SrBi2O6 in P-31m
functional: r²SCAN
lowest optical phonon at the zone centre (negative if imaginary): 83.91 cm⁻¹
mean electronic relative permittivity: 4.052
long-wavelength refractive index (mean over directions): 2.013
birefringence (extraordinary less ordinary index): -0.320

MgHg2Zn3S6 in P3m1, at 1.5 GPa
functional: PET-MAD-S 1.6 (machine-learned potential)
lowest optical phonon at the zone centre (negative if imaginary): 19.49 cm⁻¹